Simulation summary

DD-r2SCANH+SOC predicts that BaGaAlTe4 in P4/nbm, No. 125 has a calculated band gap of 1.88 eV. HSE06 gives W2GeSi3 in P4/nmm, No. 129 a calculated band gap of 0.00 eV. CAM-B3LYP gives Mg3CdO4 in P-6m2, No. 187 (keeping the Mg3ZnO4 lattice) a calculated band gap of 6.47 eV. HSE06 predicts that MgCdTe2 in P-4m2, No. 115 has a calculated band gap of 2.27 eV.